Simulation summary

Ga4ScV2 (I4/mmm, No. 139)
functional: r²SCAN
volume: 16 Å³/atom

AsRuTi (P-62m, No. 189)
functional: r²SCAN
nearest-neighbour bond length d(Ru–As): 2.45 Å
nearest-neighbour bond length d(Ti–As): 2.68 Å

AgIn5Y3 (P-62m, No. 189)
functional: r²SCAN
formation energy: -0.6 eV/atom

Na2Bi(AsO4)(CO3) (P21/m)
functional: HSE06
calculated energy band gap: 4.9 eV

B6N6H10 (C2/c)
functional: r²SCAN+rVV10
energy offset between the first and second valence bands: 0.31 eV

Cu3F2O6Se2 (C2/m, No. 12)
functional: r²SCAN+rVV10
nearest-neighbour bond length d(Se–O): 1.67 Å
nearest-neighbour bond length d(Cu–F): 1.85 Å
nearest-neighbour bond length d(Cu–O): 1.93 Å

Al2AuNi3 (P4/mmm, No. 123)
functional: r²SCAN
unscreened plasma energy of the conduction electrons: 5.81 eV
lowest principal unscreened plasma frequency: 5.35 eV
lowest-energy plasmon: 15.14 eV
localised surface plasmon Q factor (−ε1/ε2) for 633 nm light: 0.47
total solar absorptance of an opaque surface: 36 %
luminous transmittance T_lum for a 10 nm thin film: 33 %

AsCe2NO (P3m1, No. 156)
functional: r²SCAN
nearest-neighbour bond length d(Ce–N): 2.26 Å
nearest-neighbour bond length d(Ce–O): 2.34 Å
nearest-neighbour bond length d(Ce–As): 3.01 Å